DFT results

According to DFT (r2SCAN), monoclinic Ru1 Si23 Ti12 in P2, no. 3 has a density of states N(E) averaged over approximately E_F ± 0.4 eV of 0.396 states/eV per atom.
At the DFT-PBEsol level, the neutral Si vacancy (V_Si) in cubic Ir7 Si1 in Fm-3m, no. 225 (32-atom cell) (remark: doubtful: the k-mesh, or the interpolation on it, may be too coarse) shows a density of states N(E) averaged over approximately E_F ± 0.4 eV of 0.871 states/eV per atom.
At the HSEsol level, a neutral Ca-on-Bi antisite defect (Ca_Bi) in tetragonal Bi2 Ca1 P2 Pt7 in I4/mmm, no. 139 (24-atom cell) shows a density of states N(E) averaged over approximately E_F ± 0.4 eV of 0.298 states/eV per atom.
According to DFT (r2SCAN), the neutral Ga vacancy (V_Ga) in cubic Au1 Ba1 Ga1 in P213, no. 198 (24-atom cell) has a density of states N(E) averaged over approximately E_F ± 0.4 eV of 0.524 states/eV per atom.
According to DFT-PBEsol, a Re atom occupying a Mg lattice site (Re_Mg) in cubic Mg2 O4 V1 in Fd-3m, no. 227 (1 in 8) (remark: doubtful) has a density of states N(E) averaged over approximately E_F ± 0.4 eV of 0.396 states/eV per atom, a spin polarization near the Fermi level of 77.67 %, a total spin magnetic moment of the cell of 3.001 μ_B and a maximum local spin moment of 0.842 μ_B.
At the DFT-PBEsol level, the neutral Nb vacancy (V_Nb) in rhombohedral C3 N2 Nb1 Ti4 in R-3m, no. 166 (40-atom cell) shows a density of states N(E) averaged over approximately E_F ± 0.4 eV of 0.261 states/eV per atom.
According to DFT-PBEsol, a neutral Ca-on-Y antisite in SrCa2YSe4 in P2/m (32-atom cell) has a density of states N(E) averaged over approximately E_F ± 0.4 eV of 0.228 states/eV per atom.
According to DFT (r2SCAN), the neutral Ca vacancy (V_Ca) in orthorhombic Ca1 Cu2 In1 in Pmma, no. 51 (32-atom cell) has a density of states N(E) averaged over approximately E_F ± 0.4 eV of 0.391 states/eV per atom.
According to DFT (r2SCAN), Lu substituting for Nb in A15 Nb3Al in Pm-3n (16.7% Lu) has a density of states N(E) averaged over approximately E_F ± 0.4 eV of 1.096 states/eV per atom.
According to vdW-DF, a P atom occupying a N lattice site (P_N) (4-fold site) in tetragonal N5 Nb4 in I4/m, no. 87 (20% P) has a density of states N(E) averaged over approximately E_F ± 0.4 eV of 0.465 states/eV per atom.
At the AM05 level, Hf6ZrTiN2 in Fm-3m shows a density of states N(E) averaged over approximately E_F ± 0.4 eV of 0.877 states/eV per atom and a mixing energy relative to Hf3ZrN and Hf3TiN in the Pm-3m structure of 8.075 meV/atom.
According to DFT (r2SCAN), Rh4Ni2In2BC in I4/mmm has a density of states N(E) averaged over approximately E_F ± 0.4 eV of 0.410 states/eV per atom, a G_H of 66.14 GPa, a Young's modulus (Voigt–Reuss–Hill average) of 179.7 GPa, a mixing energy relative to Rh2NiInB and Rh2NiInC in the P4/mmm structure of -5.059 meV/atom, a ν (Hill average) of 0.359 and an isotropic aggregate V_P of 5.489 km/s.